DFT results

Calculations on monoclinic C$_{12}$H$_{14}$N$_{2}$O$_{8}$S$_{2}$ (#14) with r2SCAN+rVV10 yield a mean Bader charge (C) of 0.22 e, a mean Bader charge (H) of 0.13 e, a mean Bader charge (O) of -1.21 e, a mean Bader charge (N) of -1.33 e and a mean Bader charge (S) of 3.95 e.
With r2SCAN meta-GGA, we obtain for monoclinic Fe$_{2}$Co$_{7}$Ni (#12) a mean Bader charge (Fe) of 0.21 e, a mean Bader charge (Co) of -0.03 e and a mean Bader charge (Ni) of -0.18 e.
Calculations on monoclinic NpSe$_{2}$Br$_{2}$ (#12) with r2SCAN+rVV10 yield a mean Bader charge (Np) of 1.96 e, a mean Bader charge (Se) of -0.37 e and a mean Bader charge (Br) of -0.61 e.
Calculations on orthorhombic RaMgS$_{2}$ (#59) with r2SCAN+rVV10 yield a mean Bader charge (Ra) of 1.52 e, a mean Bader charge (Mg) of 1.68 e and a mean Bader charge (S) of -1.60 e.
With r2SCAN meta-GGA, we obtain for SrV2O6 (C2/m) a mean Bader charge (Sr) of 1.69 e, a mean Bader charge (V) of 2.30 e and a mean Bader charge (O) of -1.05 e.
With r2SCAN meta-GGA, we obtain for tetragonal Zr$_{5}$Ni$_{2}$Ir (#140) a mean Bader charge (Zr) of 1.24 e, a mean Bader charge (Ni) of -1.61 e and a mean Bader charge (Ir) of -2.99 e.
Calculations on monoclinic KPbGeBr$_{5}$ (#15) with r2SCAN+rVV10 yield a mean Bader charge (K) of 0.87 e, a mean Bader charge (Pb) of 1.20 e, a mean Bader charge (Ge) of 1.00 e and a mean Bader charge (Br) of -0.61 e.
With r2SCAN+rVV10, we obtain for triclinic C$_{18}$H$_{22}$CuN$_{4}$O$_{6}$ (#2) a mean Bader charge (N) of -1.35 e, a mean Bader charge (H) of 0.12 e, a mean Bader charge (Cu) of 1.14 e, a mean Bader charge (C) of 0.51 e and a mean Bader charge (O) of -1.25 e.
Calculations on TlNa2PSe4 (P-42_1c) with r2SCAN+rVV10 yield a mean Bader charge (Na) of 0.86 e, a mean Bader charge (Tl) of 0.53 e, a mean Bader charge (P) of 0.53 e and a mean Bader charge (Se) of -0.69 e.
Calculations on La4Ni3Au (Pmm2) with r2SCAN meta-GGA yield a mean Bader charge (La) of 1.22 e, a mean Bader charge (Ni) of -1.13 e and a mean Bader charge (Au) of -1.50 e.
Calculations on tetragonal Sr$_{2}$Pt$_{4}$ZnSn$_{3}$ (#115) with r2SCAN meta-GGA yield a mean Bader charge (Sr) of 1.46 e, a mean Bader charge (Pt) of -1.23 e, a mean Bader charge (Zn) of 0.38 e and a mean Bader charge (Sn) of 0.55 e.
With r2SCAN meta-GGA, we obtain for tetragonal Ti$_{3}$Ni$_{12}$Si (#123) a mean Bader charge (Ti) of 1.46 e, a mean Bader charge (Ni) of -0.40 e and a mean Bader charge (Si) of 0.39 e.
Calculations on orthorhombic GePTe (#52) with r2SCAN+rVV10 yield a mean Bader charge (Ge) of 0.54 e, a mean Bader charge (P) of -0.31 e and a mean Bader charge (Te) of -0.23 e.
With r2SCAN meta-GGA, we obtain for orthorhombic Rb$_{3}$TiF$_{8}$ (#63) a mean Bader charge (Rb) of 0.93 e, a mean Bader charge (Ti) of 2.54 e and a mean Bader charge (F) of -0.67 e.
Calculations on orthorhombic Ba$_{4}$Au$_{2}$In (#65) with r2SCAN meta-GGA yield a mean Bader charge (Ba) of 1.10 e, a mean Bader charge (Au) of -1.42 e and a mean Bader charge (In) of -1.56 e.
Calculations on rhombohedral Ni$_{2}$Cu$_{3}$ (#166) with r2SCAN meta-GGA yield a mean Bader charge (Ni) of -0.01 e and a mean Bader charge (Cu) of 0.01 e.
Calculations on tetragonal PtAu$_{2}$Zn (#123) with r2SCAN meta-GGA yield a mean Bader charge (Pt) of -0.36 e, a mean Bader charge (Au) of -0.19 e and a mean Bader charge (Zn) of 0.75 e.
With r2SCAN+U, we obtain for orthorhombic LiMoSb$_{2}$O$_{8}$ (#65) a mean Bader charge (Li) of 0.91 e, a mean Bader charge (Mo) of 2.74 e, a mean Bader charge (Sb) of 3.09 e and a mean Bader charge (O) of -1.23 e.
With r2SCAN meta-GGA, we obtain for triclinic SrCuF$_{6}$ (#2) a mean Bader charge (Sr) of 1.78 e, a mean Bader charge (Cu) of 1.82 e and a mean Bader charge (F) of -0.60 e.
Calculations on Ba2MgAu4Ge3 (P-4m2) with r2SCAN meta-GGA yield a mean Bader charge (Ba) of 1.30 e, a mean Bader charge (Mg) of 1.51 e, a mean Bader charge (Au) of -1.02 e and a mean Bader charge (Ge) of -0.01 e.
With r2SCAN+rVV10, we obtain for La6SbP2Te3 (C2/m) a mean Bader charge (La) of 1.58 e, a mean Bader charge (Sb) of -1.65 e, a mean Bader charge (P) of -1.90 e and a mean Bader charge (Te) of -1.35 e.
With r2SCAN+rVV10, we obtain for rhombohedral La$_{8}$Te$_{4}$SeS$_{3}$ (#166) a mean Bader charge (La) of 1.50 e, a mean Bader charge (Te) of -1.37 e, a mean Bader charge (Se) of -1.57 e and a mean Bader charge (S) of -1.65 e.
Calculations on Mg2VO2(BO3) (Pbam) with r2SCAN+U yield a mean Bader charge (Mg) of 1.76 e, a mean Bader charge (V) of 1.94 e, a mean Bader charge (B) of 2.41 e and a mean Bader charge (O) of -1.57 e.
With r2SCAN+U, we obtain for monoclinic Li$_{4}$CrPaO$_{6}$ (#5) a mean Bader charge (Li) of 0.90 e, a mean Bader charge (Cr) of 1.81 e, a mean Bader charge (Pa) of 2.85 e and a mean Bader charge (O) of -1.38 e.
Calculations on Mg3AgSn2 (P4/mmm) with r2SCAN meta-GGA yield a mean Bader charge (Mg) of 1.49 e, a mean Bader charge (Ag) of -1.79 e and a mean Bader charge (Sn) of -1.35 e.
Calculations on tetragonal ordered V$_{2}$In$_{0.5}$Al$_{0.5}$ (#123) with r2SCAN meta-GGA yield a mean Bader charge (V) of 0.15 e, a mean Bader charge (In) of -0.57 e and a mean Bader charge (Al) of -0.04 e.
With r2SCAN meta-GGA, we obtain for rhombohedral ordered Ta$_{0.5}$Nb$_{0.5}$C (#160) a mean Bader charge (Ta) of 2.03 e, a mean Bader charge (Nb) of 1.60 e and a mean Bader charge (C) of -1.81 e.
With r2SCAN meta-GGA, we obtain for TaMoCo4 (F-43m) a mean Bader charge (Ta) of 1.10 e, a mean Bader charge (Mo) of 0.26 e and a mean Bader charge (Co) of -0.34 e.
Calculations on monoclinic SrAg$_{2}$NiF$_{6}$ (#14) with r2SCAN+U yield a mean Bader charge (Ag) of 0.77 e, a mean Bader charge (Sr) of 1.70 e, a mean Bader charge (Ni) of 1.50 e and a mean Bader charge (F) of -0.79 e.
With r2SCAN meta-GGA, we obtain for rhombohedral Ca$_{2}$Ag$_{6}$Al$_{3}$ (#167) a mean Bader charge (Ca) of 1.45 e, a mean Bader charge (Ag) of -0.99 e and a mean Bader charge (Al) of 1.02 e.
Calculations on rhombohedral NaNdS$_{2}$ (#166) with r2SCAN meta-GGA yield a mean Bader charge (Na) of 0.87 e, a mean Bader charge (Nd) of 1.96 e and a mean Bader charge (S) of -1.41 e.
With r2SCAN meta-GGA, we obtain for Tm2PbS4 (Pnma) a mean Bader charge (Pb) of 1.16 e, a mean Bader charge (Tm) of 1.99 e and a mean Bader charge (S) of -1.29 e.